Computed values

Formula & Space group & System & Method & Remark & Result \\
\hline
(112̄0)-oriented tantalum phosphide surface & P6̄m2, no. 187 & 6.6 Å film & r2SCAN & doubtful & density of states N(E) averaged over approximately EF ± 0.2 eV 0.391 states/eV per atom \\
(101̄0)-oriented dhcp cobalt surface & P6₃/mmc, no. 194 & 6.5 Å film & r2SCAN & - & density of states N(E) averaged over approximately EF ± 0.2 eV 0.941 states/eV per atom; spin polarization ratio near the Fermi energy -73.11 %; maximum spin magnetic moment on a single atom 1.961 μ_B \\
ZrSeTe & P3m1 & - & r2SCAN+D3(BJ) & - & density of states N(E) averaged over approximately EF ± 0.2 eV 0.092 states/eV per atom \\
TaMo5 & Cmmm & (010) surface, 20.2 Å film & PBE & doubtful & density of states N(E) averaged over approximately EF ± 0.2 eV 0.699 states/eV per atom \\
CoNiGe2 & Pmn21 & - & r2SCAN & - & density of states N(E) averaged over approximately EF ± 0.2 eV 0.300 states/eV per atom \\
(010)-oriented orthorhombic tungsten diphosphide surface & - & 5.6 Å film & r2SCAN & - & density of states N(E) averaged over approximately EF ± 0.2 eV 0.667 states/eV per atom \\
(010)-oriented Co1 Cu1 Ge1 Si1 surface & Pmn2₁, no. 31 & 11.3 Å film & PBE & - & density of states N(E) averaged over approximately EF ± 0.2 eV 0.599 states/eV per atom \\
Pd3P & - & (010) film, about 7 Å thick, with Au for the outermost Pd & PBE & - & density of states N(E) averaged over approximately EF ± 0.2 eV 0.382 states/eV per atom \\